Calculated properties

Task: estimate the WC result for GaAlNP (space group Pmm2) (remark: doubtful: it includes the strain energy of another functional's geometry).
Answer: formation energy -0.6 eV per atom

Task: estimate the DFT-LDA result for the silver indium antimonide Ag5In3Sb4 (space group Pmm2).
Answer: formation energy 0.1 eV per atom

Q: What does DFT (PBE) give for the magnesium zinc gallium oxide MgZnGa4O8 (space group F-43m) (remark: doubtful: it includes the strain energy of another functional's geometry)?
A: The formation energy is -1.9 eV per atom.

Task: estimate the WC result for the hafnium tantalum nitride HfTa2N3 (space group P-3m1) (remark: doubtful: it includes the strain energy of another functional's geometry).
Answer: formation energy -1.3 eV per atom

Task: estimate the DFT (PBEsol) result for Tl3ClBr2 (space group P-6m2).
Answer: formation energy -0.9 eV per atom

Q: What does PET-OMat-S (machine-learned potential) give for intermetallic CoPtAl2 (space group P4/mmm)?
A: The formation energy is -0.8 eV per atom.

Q: What does PET-OMat-S (machine-learned potential) give for CoNiGeSi (space group Pmm2) (remark: doubtful: it relaxed to a cell whose proportions differ from the given one's by over 8%)?
A: The formation energy is -0.3 eV per atom.

Task: estimate the PBE+U result for the yttrium silver cobalt fluoride YAgCoF6 (space group P321).
Answer: formation energy -3.0 eV per atom